Calculations on antifluorite Li2Te with r2SCAN meta-GGA yield a bulk-to-shear modulus ratio of 1.34, a longitudinal sound velocity of 3.96 km/s, a S-wave velocity VS of 2.42 km/s, a mean sound velocity vm of 2.67 km/s, a Debye temp. of 280 K and a minimum phonon thermal conductivity of 0.60 W/m-K.
Calculations on CoFe3Cr2P6O24 in R3 with r²SCAN+U shifted to the HSE06 gap yield a long-wavelength index of refraction of 1.86, an electronic part of the relative permittivity (εel) of 3.45, an index of refraction at 589 nm of 1.93, an optical anisotropy Δn in the long-wavelength limit of 0.008, an optical anisotropy Δn (589 nm) of 0.008 and a constringence of 12.
Calculations on Mg2Pd3 in P4/mmm with r2SCAN meta-GGA yield a DOS at the Fermi level of 0.34 per eV per atom.
Calculations on the barium gold gallium germanide BaAuGa2Ge in I4mm with r2SCAN meta-GGA yield a distance between the nearest gold and gallium atoms of 2.62 Å, a distance between the nearest gold and germanium atoms of 2.66 Å and a distance between the nearest barium and germanium atoms of 3.45 Å.
Calculations on V4Co2N in Fd-3m with r2SCAN meta-GGA (remark: metallic, and in good metals electrons carry most of the heat) yield a bulk-to-shear modulus ratio of 1.95, a longitudinal sound velocity of 7.54 km/s, a S-wave velocity VS of 4.16 km/s, a mean sound velocity vm of 4.63 km/s, a Debye temp. of 617 K and a minimum phonon thermal conductivity of 1.8 W/m-K.
Calculations on TiAmSbO6 in P312 with r2SCAN meta-GGA yield a n(Am 6d) per atom summed over filled states of 1.0, a mean energy of the filled americium 6d states measured from the valence band edge of -4.60 eV, a n(Am 5f) per atom summed over filled states of 6.2, a mean energy of the filled americium 5f states measured from the valence band edge of -0.67 eV, a n(Ti 3d) per atom summed over filled states of 1.9 and a mean energy of the filled titanium 3d states measured from the valence band edge of -4.77 eV.
Calculations on CaYAuGa intermetallic in P4mm with r2SCAN meta-GGA yield a distance between the nearest yttrium and gold atoms of 3.03 Å, a distance between the nearest yttrium and gallium atoms of 3.08 Å and a distance between the nearest calcium and gold atoms of 3.20 Å.
Calculations on the silver niobium oxide AgNb3O8 in P21/c with r2SCAN meta-GGA yield a r²SCAN energy gap without spin-orbit interaction of 2.16 eV.